{"compound": "HfGe2SiO8", "space_group": "Pmmm, orthorhombic", "method": "HSE06@PBE", "calculated Eg^dir [eV]": 3.459}
{"compound": "Sr2NbSnO6", "space_group": "P4/mmm, tetragonal", "method": "PBE+U", "density of states within about 0.2 eV of the Fermi energy [states/eV per atom]": 0.338}
{"compound": "ordered Ga0.4Al0.6Sb", "space_group": "Imm2, orthorhombic", "system": "(100) plane strained biaxially by -2.25%", "method": "PBEsol", "hole conductivity effective mass (directional harmonic mean) [m_0]": 0.135, "total energy per atom referenced to zero strain [meV/atom]": 10.30, "direction-averaged in-plane stress σip (positive for tension) [GPa]": -2.528}
{"compound": "CoPdCu", "space_group": "P-3m1", "method": "PBE", "density of states within about 0.2 eV of the Fermi energy [states/eV per atom]": 0.918, "spin polarization near the Fermi level [%]": -61.52, "highest spin moment of any atom [Bohr magnetons]": 1.769}